Computed values

revPBE predicts that Mn3AlC (Pm-3m) (-2.4% [110] uniaxial strain) has a net magnetic moment of 0.78 μB per atom. In the lab, unstrained Mn3AlC (Pm-3m) shows a saturation moment per atom of 0.756 μB.
PBE+U predicts that SrScFeMnO6 (R3) has a net magnetic moment of 0.80 μB per atom.
SCAN predicts that Sr2MnReO6 (Fm-3m) (remark: doubtful) has a net magnetic moment of 0.18 μB per atom. As measured, Sr2MnReO6 (double perovskite, P21/c) has a saturation moment per atom of 0.28 μB (4.2 K, at 5 T).
DFT (PBE) predicts that CdMnAsCl (R3m) (-1% (10-10) biaxial strain) (remark: not the ground state) has a net magnetic moment of 1.15 μB per atom.
DFT (PBEsol) predicts that Mn3Ir2Al3 (P-6m2) has a net magnetic moment of 1.23 μB per atom.
PBE+U gives FeAl2O4F (P1) a net magnetic moment of 0.21 μB per atom.
DFT (PBE) predicts that Na2CoFeO4 (P-3m1) has a net magnetic moment of 0.61 μB per atom.
DFT (PBE) gives VTiO4 (Cmmm) a net magnetic moment of 0.17 μB per atom.
DFT (PBEsol) gives CrTaN2 (R-3m) (in the CrMoN2 lattice) a net magnetic moment of 0.53 μB per atom.
DFT-LDA predicts that Co3Pt2Ni3 (P-4m2) (+0.8% biaxial strain in the (001) plane) has a net magnetic moment of 0.91 μB per atom.
DFT (PBE) gives TaMoCo6 (P4/mmm) a net magnetic moment of 0.13 μB per atom.
DFT (PBEsol) gives MnAu2 (I4/mmm) (+2.4% biaxial strain in the (001) plane) a net magnetic moment of 1.33 μB per atom. As measured, unstrained MnAu2 (I4/mmm) has a saturation moment per atom of 1.16 μB (in a saturating field, field-induced ferromagnetic state, above 20 kOe).
HSEsol predicts that SrCaCr2O5 (Pmmm) (remark: not the ground state) has a net magnetic moment of 0.66 μB per atom.
r2SCAN meta-GGA gives Sr4VMn2O10 (I4/mmm) a net magnetic moment of 0.40 μB per atom.
DFT (PBEsol) gives hcp Ni (P63/mmc) a net magnetic moment of 0.64 μB per atom. In experiments on Ni (Fm-3m), the saturation moment per atom is 0.6 μB (bulk).
rVV10 predicts that AuH4CoO4 (P-1) has a net magnetic moment of 0.18 μB per atom.